First-principles data

1. (1 0 0)-oriented Al₂AgTi surface (I4̄m2), t_film = 7.8 Å: HSE06 density of states N(E) averaged over approximately EF ± 0.2 eV 0.651 states/eV per atom
2. (0 1 0)-oriented AgMg₅Ba₆ surface (Cmmm), t_film = 9.0 Å: AM05 (remark: doubtful) density of states N(E) averaged over approximately EF ± 0.2 eV 0.934 states/eV per atom
3. (1 1 0)-oriented Zn₄Au₅Hf surface (P4/mmm), t_film = 6.6 Å: r²SCAN (remark: doubtful) density of states N(E) averaged over approximately EF ± 0.2 eV 0.459 states/eV per atom
4. (1 1 0)-oriented Al₂MnTi surface (P4/mmm), t_film = 7.8 Å: GGA-PBEsol (remark: doubtful) density of states N(E) averaged over approximately EF ± 0.2 eV 0.831 states/eV per atom, DOS spin polarization near EF -5.06 %, maximum local spin moment 2.805 μB